dehydrated amorphous SiO<sub>2</sub> with strained, exposed Si sites and 1.4 free OH/nm², surface Si atom (bonded to 4 O, and to N of the adsorbate; 1.5 Å below the adsorbate-free surface's top heavy atom) beside intact adsorbed NMe3, adsorbate coverage of 0.69 per nm² / r2SCAN on r2SCAN+rVV10 geometries (remark: one small patch, and a learned potential made the glass; the surface is metastable, as it has a lower form) / net Bader charge of the silicon atom in the ground state: 3.20 e / final-state partial charge on Si from Bader analysis, including the charge of the core hole: 3.23 e
wurtzite AlN [P6<sub>3</sub>mc], Al vacancy (V<sub>Al</sub>), q = -2, S = 1/2, approximate Cs symmetry / DD-PBE0 on HSE06 geometries / spin population summed over all Al atoms: 0.01 electrons / spin population summed over all N atoms: 0.99 electrons
bare monoclinic HfO2(-111), one impact of a neutral 25 eV Ar atom, incident along the normal, aimed at a point 0.1 Å from the highest Hf atom, on a line that passes 1.69 Å from O at the top and 0.10 Å from Hf 0.9 Å below the top, slab at 0 K, depths below the host's highest atom, negative above it / r2SCAN molecular dynamics (remark: one trajectory, not a mean) / r(projectile–nearest atom) at t = 39.4 fs: 2.17 Å / r(projectile–nearest atom) at t = 48.5 fs: 2.74 Å / r(projectile–nearest atom) at t = 57.3 fs: 3.19 Å / r(projectile–nearest atom) at t = 66.1 fs: 3.85 Å
MoP [P-6m2], Al migration by the vacancy mechanism, on Mo's site, paired with a vacancy of Mo, rich limits set by the pure elements or spontaneous vacancies, ignoring other compounds / PBEsol on r2SCAN geometries (remark: the same calculation in r2SCAN missed its lab check; a structure wasn't relaxed in its final electronic state; a saddle isn't fully relaxed; diffusion in real samples may be far faster) / activation energy for diffusion including vacancy formation in the molybdenum-rich limit: 6.22 eV / activation energy for diffusion including vacancy formation in the phosphorus-rich limit: 4.70 eV
a shorted capacitor of wurtzite AlN (0001) between N-ended VN(111) electrodes, 8 cation planes thick, rock-salt VN strained to fit the film, abrupt single-domain model, planes counted from the interface that the polarization points away from / r2SCAN+rVV10 (remark: not checked against measurements; the electrode is strained by up to 5.6%; an electrode reconstructed) / average atoms-in-molecules (AIM) charge per cation in cation layer 1: 2.39 e / average atoms-in-molecules (AIM) charge per cation in cation layer 2: 2.40 e / average atoms-in-molecules (AIM) charge per cation in cation layer 3: 2.40 e / average atoms-in-molecules (AIM) charge per cation in cation layer 4: 2.40 e / average atoms-in-molecules (AIM) charge per cation in cation layer 5: 2.40 e / average atoms-in-molecules (AIM) charge per cation in cation layer 6: 2.40 e
fully strained (unrelaxed in-plane) epitaxial Cu layer on Pd(111) / rev-vdW-DF2 (remark: the same calculation in r2SCAN+rVV10 missed its lab check on wetting) / incremental formation energy per atom of layer 1 vs. unstrained bulk metal (negative values indicate wetting): -0.06 eV / per-atom energy of added monolayer 2 with the unstrained bulk metal as zero: 0.04 eV / per-atom energy of added monolayer 3 with the unstrained bulk metal as zero: 0.11 eV / Δγ for the first monolayer, bulk-metal reference: -0.14 J/m2 / mean adatom binding energy in the first ML, gas-phase atom reference (positive = bound): 3.66 eV / first-monolayer subsurface energy relative to the surface overlayer, per atom (negative if burial is favoured): -0.19 eV
amorphous InGaZnO<sub>4</sub> with a low mass density of 4.75 g cm⁻³, O atom (bonded to 2 In and 1 Ga; 3.14 Å from the defect) at interstitial H (charge -1; as a hydroxyl; nearest metals Ga at 2.6 Å, In at 2.9 Å, In at 3.0 Å, Ga at 3.8 Å and Zn at 3.8 Å) / r²SCAN (remark: such values missed their lab check; a learned potential made the glass; metals trap two of the electrons, and in HSE06 such forms are almost never as stable as charge +1) / ¹⁷O quadrupole coupling constant (C_Q): 5.73 MHz / EFG tensor asymmetry: 0.30
Si(111), with one H on each top Si atom, etch step (*Si)GeHF2 + HF(g) → *SiH + GeHF3(g) (HF breaking the last Ge-Si back bond), 1.15 nm² cell / rev-vdW-DF2//r2SCAN+rVV10 (remark: not checked against measurements) / adsorption energy of the pre-reaction complex (negative if exothermic): -0.34 eV / ΔE (separated reactants → separated products): 0.02 eV / ΔE (separated reactants → adsorbed products): -0.14 eV / E<sub>des</sub> of the gaseous product: 0.16 eV
unsaturated bond on a Ga atom bonded to three N atoms, close to the interface of SiO<sub>2</sub> on the polar faces of GaN, 0.7 Å into the GaN from interface 1, the Ga face, (0001), of GaN against SiO2, total charge 0, reaction: Ga-H + HF → Ga-F + H2 / HSE (remark: one path at one site in one model; the H2 is bound to the site; an end point may not be fully relaxed; the path dips below its end; not checked against measurements) / relative energy of the final state (zero = neutral passivated site alone + HF gas): -0.60 eV
single Ga atom on a freestanding h-BN sheet, one layer thick, with one N atom removed, landing site when arriving from above / r2SCAN+rVV10 (remark: this method missed its lab check) / out-of-plane position relative to the sheet centre plane: 1.87 Å
polar orthorhombic ZrO<sub>2</sub> (space group 29) with a cation-site Ti fraction of 12.5%, zero stress, single Zr<sub>28</sub>Ti<sub>4</sub>O<sub>64</sub> SQS, single domain, axis 1 ∥ long axis, axis 3 ∥ P (fluorite reference) / r²SCAN (remark: not checked against measurements) / stiffness tensor element c<sub>44</sub>: 77 GPa / stiffness tensor element c<sub>55</sub>: 56 GPa / stiffness tensor element c<sub>66</sub>: 102 GPa
rutile-structured TiO<sub>2</sub> with Ti-site co-substitution of 1 La and 1 Ta per 16-f.u. supercell, lowest-energy configuration found, relaxed to zero stress, space group P1, parent rutile axes with a ≤ b / r2SCAN+rVV10 (remark: not checked against measurements; the rutile cell is partly reconstructed; the rutile cell can't hold a distortion that may lower it; the cell is polar, so this may be a frozen ferroelectric's response; undoped rutile TiO2 comes out much too soft; includes local shifts around the defects) / polarization P from ionic displacements and formal charges: 18.3 μC/cm²
NiAl [Pm-3m], N-O pair (N off-centre on a vacant Ni site and O off-centre on a vacant Ni site), CsCl type structure, 108-site supercell, 2.65 Å apart, on lattice sites 4.05 Å apart, sharing 2 host neighbours, N beside 4 Al and 1 Ni, O beside 4 Al and 1 Ni / r²SCAN (remark: not checked against measurements; may include binding to the vacancies beside the guests; the interaction reaches far, so further shells and periodic images may matter) / E<sub>b</sub> (positive if bound): 0.527 eV
p(2×1)-O/Mo(110) (0.5 ML, threefold hollow), Si atom (in C3H9Si; bonded to 3 C, and to O of the surface) of the adsorbed product of the step SiMe3(NMe2) → SiMe3* + NMe2*, adsorbate coverage of 0.89 per nm² / r2SCAN+rVV10 (remark: the product may have lower forms) / d_Si-C: 1.86 Å / interatomic distance of the Si-O bond (adsorbate to substrate): 1.71 Å / Δz above the uppermost heavy atom of the adsorbate-free surface: 2.0 Å
A-La<sub>2</sub>O<sub>3</sub>, H interstitial (H<sub>i</sub>), charge 0, spin 1/2, about D3d symmetry, nucleus: O with 6 La at 2.72 to 2.74 Å and 1 H at 3.05 Å, 3.05 Å from the atom with the most spin, mean of 2 alike / DD-PBE0 on HSE06 geometries (remark: this charge is never the stable one) / ¹⁷O A<sub>iso</sub>: -1.41 MHz / ¹⁷O dipolar hyperfine coupling T (A∥ = a<sub>iso</sub> + 2T): -1.69 MHz / quadrupolar coupling constant χ of oxygen-17: 0.52 MHz / Voronoi atomic spin population ρ: 0.009 electrons
NH<sub>2</sub>/NH-terminated amorphous Si<sub>3</sub>N<sub>4</sub> (4.3 NH<sub>2</sub>/nm², 4.3 NH/nm²), reaction [C5HF6O2]* + MoO2Cl2 → Cl* + [C5HF6O2]MoO2Cl at a full inhibitor layer of hexafluoroacetylacetone (enol) (bound by Hhfac + NH2* → C5HO2F6* + NH3; 1.7 per nm²), slab cell with a surface area of 1.16 nm² / r2SCAN+rVV10 (remark: one patch of a glass that a learned potential made; the slab has a lower form) / QTAIM charge of the reacting Si atom at the transition state: 3.04 e / QTAIM charge of the reacting O atom at the transition state: -1.23 e / QTAIM charge of the reacting Mo atom at the transition state: 2.57 e / QTAIM charge of the reacting Cl atom at the transition state: -0.61 e